First-principles data

[r2SCAN meta-GGA] amorphous InGaZnO4 (cooled at 270 K/ps), Zn atom (bonded to 4 O; 3.33 Å from the defect) at interstitial H (charge +1; as a hydroxyl; nearest metals In at 2.4 Å, In at 2.6 Å, Zn at 2.8 Å, Zn at 2.8 Å and Ga at 2.8 Å) (remark: not checked against measurements; a learned potential made the glass; without the cell's charged background, about 0.2 eV higher per unit of positive charge; with the core hole its sign may differ): initial-state Zn 1s core-level binding energy shift relative to the Zn average in the defect-free film = 0.46 eV, change in the atom's initial-state Zn 1s binding energy on introducing the defect = 0.17 eV
[PBE0-D3(BJ) on r²SCAN+rVV10 geometries] amorphous SiBCN (hydrogen content 8 at.%, cell composition Si28B24N54C8H10), reaction Si-N + HF → Si-F + H-N of one molecule with one Si-N bond, single bond of length 1.86 Å chosen for a low saddle-point energy, nearest neighbours 3 N and 1 C for the attacked Si and 3 Si for the leaving N, angles to the bond at the latter 107° and 119° (remark: the glass is a bond-switching model; this glass's gap and easiest reactions may be those of defects; the attacked bond doesn't fully break): theoretical HOMO–LUMO gap of the transition-state cell at Γ = 4.34 eV, theoretical E_g (supercell, Γ, product state) = 4.35 eV